crystal & system & functional & remark & electron affinity [eV] \\
\hline
SnSSe & 2D slab, -1.2% uniaxial strain along the shortest lattice vector & PBEsol+SOC & doubtful & 5.44 \\
GaTe & sheet & PBEsol & - & 3.82 \\
ZrS2 & 2D slab, +2% uniaxial strain along the shortest lattice vector & PBE & - & 5.24 \\
HfSe2 & sheet & PBE & - & 4.94 \\